Calculated properties

[HSE06-D3(BJ)//r2SCAN+rVV10] hydroxylated α-cristobalite SiO2(101) (4.9 single silanols/nm²), supercell area of 1.63 nm²: highest occupied state of the slab referenced to the vacuum level = -9.17 eV, E_LUMO of the slab relative to E_vac = -1.40 eV
[r2SCAN+rVV10] Si0.5Ge0.5(100)(2×1) with two H per dimer (one on each atom), etch step (*Si)SiH3 + H(g) → *Si• + SiH4(g) (H• breaking the last Si-Si back bond; once the site has reacted with 2 H2), at a site with one Si that starts bonded to H at 1.48, H at 1.49, H at 1.49 and Si at 2.35 Å, whose 2.35 Å bond breaks, 1.22 nm² cell (remark: its k-points omit Γ, so the gap may be too wide; may include the relief of strain in an etched pit; one random arrangement of the alloy): vacuum-aligned highest occupied level of the product slab, free of gaseous products = -4.73 eV, E_LUMO of the reacted slab (E_vac = 0, any gas product removed) = -3.87 eV